Calculated properties

compound; case; functional; remark; average interatomic distance in the bonds that stretch [Å]
SiO₂(101) (α-cristobalite, 4.9 single silanols/nm²); "band of the O-H stretch of OH bonded to Si (mixed with the O-H stretch of weakly hydrogen-bonded OH bonded to Si; one mode per cell) at the reacting site after the step O-SiMe3* + AlMe3 → O-AlMe2* + SiMe4 (earlier: SiMe3(NMe2) binds at O-H and loses NMe2 as HNMe2), 1.6 nm² cell"; rev-vdW-DF2; the product may have lower forms; 0.974